harmonic transition-state theory on r²SCAN+rVV10//rev-vdW-DF2 run on reaction (Cp)* → CHCHCHCHCH* on Al-terminated Ni2Al3(10-11) (remark: the same calculation in rev-vdW-DF2 missed its lab check on barriers) finished: log₁₀ of the forward rate constant kf (s⁻¹) at 200 °C = -3.1, log₁₀ of the forward rate constant kf (s⁻¹) at 300 °C = -0.2, log₁₀ of the forward rate constant kf (s⁻¹) at 400 °C = 1.8, log₁₀ of the backward rate constant kb (s⁻¹) at 300 °C = 0.1
harmonic transition-state theory on rev-vdW-DF2 run on step NH3* + O* → NH2* + OH* on the C54 TiSi2(131) surface terminated by Si/Ti (setting a < b < c) (remark: this method missed its lab check on barriers) finished: log10 k_fwd (s⁻¹ per site, unit coverages) at 200 °C = -0.6, log10 k_fwd (s⁻¹ per site, unit coverages) at 300 °C = 1.5, log10 k_fwd (s⁻¹ per site, unit coverages) at 400 °C = 3.0, lg(k_rev/s⁻¹) at 300 °C, site-normalised, unit coverages = 7.6
harmonic transition-state theory on rev-vdW-DF2 run on reaction Mo(CH2CHCH2)(Cp)* → Mo(Cp)* + CH2CHCH2* on Mo(111) (remark: this method missed its lab check on barriers; an adsorbate's ring lies on the surface, and has nearly left its metal; the barrier may be too low, as DFT didn't follow the whole path) finished: log₁₀ of the forward rate constant kf (s⁻¹) at 200 °C = 10.5, log₁₀ of the forward rate constant kf (s⁻¹) at 300 °C = 11.0, log₁₀ of the forward rate constant kf (s⁻¹) at 400 °C = 11.3
harmonic transition-state theory on rev-vdW-DF2 run on reaction Ni(tmeda)Cl2* + AlI3* → Ni(tmeda)Cl* + AlClI3* on Al-terminated NiAl(100), tmeda: tetramethylethylenediamine (remark: this method missed its lab check on barriers; the barrier may be far too high, as the path may not begin at the reactant's lowest pose; only an estimate, as no saddle converged; further bonds break past the saddle) finished: log10 k_fwd (s⁻¹ per site, unit coverages) at 200 °C = 8.1, log10 k_fwd (s⁻¹ per site, unit coverages) at 300 °C = 9.0, log10 k_fwd (s⁻¹ per site, unit coverages) at 400 °C = 9.7
harmonic transition-state theory on rev-vdW-DF2 run on SiH2I2* → SiHI2* + H* on the Si-terminated CoSi2(111) surface with 6.3 CH2CHCH2/nm² preadsorbed, 1.12 nm² cell (remark: this method missed its lab check on clean surfaces' barriers; the surface itself rearranges; the layer rearranges into a higher form than its reference, and a lower one may exist; the search may have missed a lower arrangement of the layer; the barrier may be too low, as DFT didn't follow the whole path; may be too fast, as any rise to the separated fragments isn't counted) finished: log₁₀ of the forward rate constant kf (s⁻¹) at 200 °C = -6.2, log₁₀ of the forward rate constant kf (s⁻¹) at 300 °C = -2.9, log₁₀ of the forward rate constant kf (s⁻¹) at 400 °C = -0.5, log10 of the reactive sticking coefficient at 300 °C, neglecting site blocking by the layer = -16.1
harmonic transition-state theory on RPBE//rev-vdW-DF2 run on bond scission RuCl4* → RuCl3* + Cl* on Ru/Si-terminated CsCl-structure RuSi(110) bearing 4.1 coadsorbed N(CH3)2 per nm², 0.97 nm² cell (remark: the surface itself rearranges; the layer rearranges into a higher form than its reference, and a lower one may exist; an adsorbed state may be short-lived; the saddle has no imaginary mode on a rigid slab; may be too fast, as any rise to the separated fragments isn't counted; the reactant is unbound in this method, so this means little) finished: log₁₀ of the forward rate constant kf (s⁻¹) at 200 °C = 13.0, log₁₀ of the forward rate constant kf (s⁻¹) at 300 °C = 13.1, log₁₀ of the forward rate constant kf (s⁻¹) at 400 °C = 13.1
harmonic transition-state theory on optB88-vdW//rev-vdW-DF2 run on the reaction HI* → H* + I* on Ru(0001) precovered with 1.3 PhEt per nm², 1.59 nm² cell, PhEt: ethylbenzene (remark: the same calculation in rev-vdW-DF2 missed its lab check on clean surfaces' barriers) finished: log₁₀ of the forward rate constant kf (s⁻¹) at 200 °C = 11.0, log₁₀ of the forward rate constant kf (s⁻¹) at 300 °C = 11.3, log₁₀ of the forward rate constant kf (s⁻¹) at 400 °C = 11.5, lg(k_rev/s⁻¹) at 300 °C, site-normalised, unit coverages = -6.9
harmonic transition-state theory on rev-vdW-DF2 run on surface reaction SiH3CH3(a) → CH3(a) + SiH3(a) on Si-terminated Mo3Si(110) with Br preadsorbed at 7.4 atoms nm⁻², 1.35 nm² cell (remark: this method missed its lab check on clean surfaces' barriers) finished: log₁₀ of the forward rate constant kf (s⁻¹) at 200 °C = -3.4, log₁₀ of the forward rate constant kf (s⁻¹) at 300 °C = -1.2, log₁₀ of the forward rate constant kf (s⁻¹) at 400 °C = 0.4, log10 of the reactive sticking coefficient at 300 °C, neglecting site blocking by the layer = -14.1
harmonic transition-state theory on r²SCAN+rVV10//rev-vdW-DF2 run on the reaction SiI2* → SiI* + I* on Si-terminated hexagonal MoSi2(10-11) (remark: the same calculation in rev-vdW-DF2 missed its lab check on barriers; the surface itself rearranges) finished: log₁₀ of the forward rate constant kf (s⁻¹) at 200 °C = 10.8, log₁₀ of the forward rate constant kf (s⁻¹) at 300 °C = 11.1, log₁₀ of the forward rate constant kf (s⁻¹) at 400 °C = 11.3, lg(k_rev/s⁻¹) at 300 °C, site-normalised, unit coverages = 4.8
harmonic transition-state theory on RPBE//rev-vdW-DF2 run on reaction CH3OH* → CH3* + OH* on Ir(111) precovered with 1.9 (MeCp) per nm², 1.61 nm² cell finished: log₁₀ of the forward rate constant kf (s⁻¹) at 200 °C = -11.8, log₁₀ of the forward rate constant kf (s⁻¹) at 300 °C = -7.7, log₁₀ of the forward rate constant kf (s⁻¹) at 400 °C = -4.8, lg(k_rev/s⁻¹) at 300 °C, site-normalised, unit coverages = -6.3, log10 of the reactive sticking coefficient at 300 °C, neglecting site blocking by the layer = -22.9
harmonic transition-state theory on r²SCAN+rVV10//rev-vdW-DF2 run on SiClCH3* → SiCH3* + Cl* on Si/Ti-terminated Ti5Si3(0001) (remark: the same calculation in rev-vdW-DF2 missed its lab check on barriers; run without spin, with rev-vdW-DF2's change with spin added; the program warned about an electronic state; the barrier may be too low, as DFT didn't follow the whole path; the saddle is mainly another motion than the bond's breaking) finished: log₁₀ of the forward rate constant kf (s⁻¹) at 200 °C = 11.0, log₁₀ of the forward rate constant kf (s⁻¹) at 300 °C = 11.5, log₁₀ of the forward rate constant kf (s⁻¹) at 400 °C = 11.8, lg(k_rev/s⁻¹) at 300 °C, site-normalised, unit coverages = 1.5
harmonic transition-state theory on rev-vdW-DF2 run on reaction MoH(Cp)* → MoH* + (Cp)* on Si-terminated Mo5Si3(110) (remark: this method missed its lab check on barriers; the saddle has no imaginary mode on a rigid slab) finished: log₁₀ of the forward rate constant kf (s⁻¹) at 200 °C = -15.7, log₁₀ of the forward rate constant kf (s⁻¹) at 300 °C = -10.6, log₁₀ of the forward rate constant kf (s⁻¹) at 400 °C = -7.1, lg(k_rev/s⁻¹) at 300 °C, site-normalised, unit coverages = 10.8
harmonic transition-state theory on RPBE//rev-vdW-DF2 run on reaction dmap* → CH3CHCH2N(CH3)CH3* + O* on Ni/Si-terminated NiSi(010) (axes b < a < c), dmap: 1-dimethylamino-2-propoxide finished: log₁₀ of the forward rate constant kf (s⁻¹) at 200 °C = 0.4, log₁₀ of the forward rate constant kf (s⁻¹) at 300 °C = 2.8, log₁₀ of the forward rate constant kf (s⁻¹) at 400 °C = 4.4, lg(k_rev/s⁻¹) at 300 °C, site-normalised, unit coverages = -7.3
harmonic transition-state theory on r²SCAN+rVV10//rev-vdW-DF2 run on SiH3CH3* → SiH2CH3* + H* on the Si-terminated NiSi2(111) surface with 1.7 PF3/nm² preadsorbed, 1.15 nm² cell (remark: the same calculation in rev-vdW-DF2 missed its lab check on clean surfaces' barriers) finished: log₁₀ of the forward rate constant kf (s⁻¹) at 200 °C = 4.0, log₁₀ of the forward rate constant kf (s⁻¹) at 300 °C = 5.3, log₁₀ of the forward rate constant kf (s⁻¹) at 400 °C = 6.2, log10 of the reactive sticking coefficient at 300 °C, neglecting site blocking by the layer = -6.8
harmonic transition-state theory on r²SCAN+rVV10//rev-vdW-DF2 run on the reaction Rh(Me-amd)(CO)2* → Rh(Me-amd)(CO)* + CO* on Rh(111) precovered with 7.6 CO per nm², 1.57 nm² cell, Me-amd: N,N'-dimethylacetamidinate (remark: the same calculation in rev-vdW-DF2 missed its lab check on clean surfaces' barriers; the slab's lower magnetic state isn't used; may be too fast, as any rise to the separated fragments isn't counted) finished: log₁₀ of the forward rate constant kf (s⁻¹) at 200 °C = 11.3, log₁₀ of the forward rate constant kf (s⁻¹) at 300 °C = 11.8, log₁₀ of the forward rate constant kf (s⁻¹) at 400 °C = 12.1
harmonic transition-state theory on optB88-vdW//rev-vdW-DF2 run on acac_ad + HCOOH_ad → Hacac_ad + HCOO_ad on the (111) surface of Cu, Hacac: acetylacetone (enol), acac: acetylacetonate (remark: the same calculation in rev-vdW-DF2 missed its lab check on barriers; no saddle, as the path falls straight to the products) finished: log10 k_fwd (s⁻¹ per site, unit coverages) at 200 °C = 11.0, log10 k_fwd (s⁻¹ per site, unit coverages) at 300 °C = 10.9, log10 k_fwd (s⁻¹ per site, unit coverages) at 400 °C = 10.8, lg(k_rev/s⁻¹) at 300 °C, site-normalised, unit coverages = 6.8
harmonic transition-state theory on r²SCAN+rVV10//rev-vdW-DF2 run on the reaction Hf(CH3)2Cp2* + H* → Hf(CH3)2(Cp)* + CpH* on Si-terminated HfSi(210) (axes b < c < a) (remark: the same calculation in rev-vdW-DF2 missed its lab check on barriers; only an estimate, as no saddle converged) finished: log10 k_fwd (s⁻¹ per site, unit coverages) at 200 °C = 2.2, log10 k_fwd (s⁻¹ per site, unit coverages) at 300 °C = 4.0, log10 k_fwd (s⁻¹ per site, unit coverages) at 400 °C = 5.3, lg(k_rev/s⁻¹) at 300 °C, site-normalised, unit coverages = 1.2
harmonic transition-state theory on rev-vdW-DF2 run on the reaction Ta(CH3O)3(NH2)* + H* → Ta(CH3O)2(NH2)* + CH3OH* on N-terminated ε-TaN(10-11) (remark: this method missed its lab check on barriers; a much lower path may exist; only an estimate, as no saddle converged) finished: log10 k_fwd (s⁻¹ per site, unit coverages) at 200 °C = -7.7, log10 k_fwd (s⁻¹ per site, unit coverages) at 300 °C = -3.6, log10 k_fwd (s⁻¹ per site, unit coverages) at 400 °C = -0.8, lg(k_rev/s⁻¹) at 300 °C, site-normalised, unit coverages = 9.6
harmonic transition-state theory on RPBE//rev-vdW-DF2 run on CH3CHCH2* → CH2CHCH2* + H* on Al/Rh-terminated RhAl(110) with 5.9 preadsorbed Al(CH3) per nm², 1.01 nm² cell (remark: the layer rearranges into a higher form than its reference, and a lower one may exist) finished: log₁₀ of the forward rate constant kf (s⁻¹) at 200 °C = -27.7, log₁₀ of the forward rate constant kf (s⁻¹) at 300 °C = -21.0, log₁₀ of the forward rate constant kf (s⁻¹) at 400 °C = -16.3, log10 of the reactive sticking coefficient at 300 °C, neglecting site blocking by the layer = -37.4
harmonic transition-state theory on r²SCAN+rVV10//rev-vdW-DF2 run on oxygen atom transfer from the adsorbed CH(O)CHCHCHCH ring to the Pt(111) surface to leave adsorbed Cp (remark: the same calculation in rev-vdW-DF2 missed its lab check on barriers) finished: log₁₀ of the forward rate constant kf (s⁻¹) at 200 °C = 2.3, log₁₀ of the forward rate constant kf (s⁻¹) at 300 °C = 4.3, log₁₀ of the forward rate constant kf (s⁻¹) at 400 °C = 5.7, lg(k_rev/s⁻¹) at 300 °C, site-normalised, unit coverages = 1.0
harmonic transition-state theory on r²SCAN+rVV10//rev-vdW-DF2 run on the reaction Me-amd* → CH3NC(CH3)NCH2* + H* on Al/Cu-terminated η2-CuAl(001) (axes b < c < a), Me-amd: N,N'-dimethylacetamidinate (remark: the same calculation in rev-vdW-DF2 missed its lab check on barriers) finished: log₁₀ of the forward rate constant kf (s⁻¹) at 200 °C = -4.4, log₁₀ of the forward rate constant kf (s⁻¹) at 300 °C = -1.4, log₁₀ of the forward rate constant kf (s⁻¹) at 400 °C = 0.7, lg(k_rev/s⁻¹) at 300 °C, site-normalised, unit coverages = 0.8
harmonic transition-state theory on optB88-vdW//rev-vdW-DF2 run on reaction Ru(tmm)(CO)3* → Ru(CO)3* + tmm* on Al-terminated RuAl(100) precovered with 3.1 CH3CH(CH2)CH3 per nm², 1.61 nm² cell, tmm: trimethylenemethane (remark: the same calculation in rev-vdW-DF2 missed its lab check on clean surfaces' barriers; only an estimate, as no saddle converged; may be too fast, as any rise to the separated fragments isn't counted) finished: log₁₀ of the forward rate constant kf (s⁻¹) at 200 °C = -17.5, log₁₀ of the forward rate constant kf (s⁻¹) at 300 °C = -12.2, log₁₀ of the forward rate constant kf (s⁻¹) at 400 °C = -8.5, log10 of the reactive sticking coefficient at 300 °C, neglecting site blocking by the layer = -18.7
harmonic transition-state theory on optB88-vdW//rev-vdW-DF2 run on reaction Sc(MeCp)* → Sc* + (MeCp)* on Sc/Si-terminated ScSi(010) (axes c < a < b) (remark: the same calculation in rev-vdW-DF2 missed its lab check on barriers; the saddle has no imaginary mode on a rigid slab; DFT didn't follow the whole path) finished: log₁₀ of the forward rate constant kf (s⁻¹) at 200 °C = 1.1, log₁₀ of the forward rate constant kf (s⁻¹) at 300 °C = 3.0, log₁₀ of the forward rate constant kf (s⁻¹) at 400 °C = 4.3, lg(k_rev/s⁻¹) at 300 °C, site-normalised, unit coverages = 9.1
harmonic transition-state theory on r²SCAN+rVV10//rev-vdW-DF2 run on surface reaction SiH3N(CH3)2(a) → N(CH3)2(a) + SiH3(a) on Si-terminated NbSi2(10-12) with I preadsorbed at 5.2 atoms nm⁻², 1.53 nm² cell (remark: the same calculation in rev-vdW-DF2 missed its lab check on clean surfaces' barriers; an adsorbed state may be short-lived; the layer rearranges into a higher form than its reference, and a lower one may exist; may be too fast, as any rise to the separated fragments isn't counted; further bonds break past the saddle) finished: log₁₀ of the forward rate constant kf (s⁻¹) at 200 °C = -4.6, log₁₀ of the forward rate constant kf (s⁻¹) at 300 °C = -1.8, log₁₀ of the forward rate constant kf (s⁻¹) at 400 °C = 0.3
harmonic transition-state theory on RPBE//rev-vdW-DF2 run on breakdown of Ni(CH3)Cl already adsorbed on nickel (111) into NiCl* and CH3* finished: log₁₀ of the forward rate constant kf (s⁻¹) at 200 °C = 7.3, log₁₀ of the forward rate constant kf (s⁻¹) at 300 °C = 8.2, log₁₀ of the forward rate constant kf (s⁻¹) at 400 °C = 8.9, lg(k_rev/s⁻¹) at 300 °C, site-normalised, unit coverages = 10.5
harmonic transition-state theory on RPBE//rev-vdW-DF2 run on reaction RhCl(CO)2* → RhCl(CO)* + CO* on Si-terminated MnP-type RhSi(011) (axes b < a < c) precovered with 20.2 Rh per nm², 1.58 nm² cell (remark: the surface itself rearranges; an adsorbed state may be short-lived; it may split as it lands; may be too fast, as any rise to the separated fragments isn't counted) finished: log₁₀ of the forward rate constant kf (s⁻¹) at 200 °C = 11.4, log₁₀ of the forward rate constant kf (s⁻¹) at 300 °C = 11.6, log₁₀ of the forward rate constant kf (s⁻¹) at 400 °C = 11.8
harmonic transition-state theory on rev-vdW-DF2 run on reaction ZrCp2Cl2* + H* → ZrCp2Cl* + HCl* on Al-terminated D023-ZrAl3(110) (remark: this method missed its lab check on barriers; the path's real top is probably higher; only an estimate, as no saddle converged) finished: log10 k_fwd (s⁻¹ per site, unit coverages) at 200 °C = -3.8, log10 k_fwd (s⁻¹ per site, unit coverages) at 300 °C = -0.8, log10 k_fwd (s⁻¹ per site, unit coverages) at 400 °C = 1.3, lg(k_rev/s⁻¹) at 300 °C, site-normalised, unit coverages = 9.2
harmonic transition-state theory on optB88-vdW//rev-vdW-DF2 run on reaction Al(C2H5)3* → Al(C2H5)2* + C2H5* on Al-terminated θ-CuAl2(001) precovered with 1.1 iPr-amd per nm², 1.83 nm² cell, iPr-amd: N,N'-diisopropylacetamidinate (remark: the same calculation in rev-vdW-DF2 missed its lab check on clean surfaces' barriers; the surface itself rearranges; the layer rearranges into a higher form than its reference, and a lower one may exist; no saddle was found on the path; may be too fast, as any rise to the separated fragments isn't counted) finished: log₁₀ of the forward rate constant kf (s⁻¹) at 200 °C = 11.8, log₁₀ of the forward rate constant kf (s⁻¹) at 300 °C = 12.0, log₁₀ of the forward rate constant kf (s⁻¹) at 400 °C = 12.1
harmonic transition-state theory on r²SCAN+rVV10//rev-vdW-DF2 run on reaction TiCl4* + Al* → TiCl3* + AlCl* on Al-terminated γ-TiAl(110) precovered with 17.5 Al per nm², 1.37 nm² cell (remark: the same calculation in rev-vdW-DF2 missed its lab check on clean surfaces' barriers; the energy of spin polarization is rev-vdW-DF2's; the barrier may be too low, as DFT didn't follow the whole path; DFT didn't follow the whole path; the slab's lower magnetic state isn't used; may be too fast, as any rise to the separated fragments isn't counted) finished: log10 k_fwd (s⁻¹ per site, unit coverages) at 200 °C = 9.0, log10 k_fwd (s⁻¹ per site, unit coverages) at 300 °C = 9.7, log10 k_fwd (s⁻¹ per site, unit coverages) at 400 °C = 10.3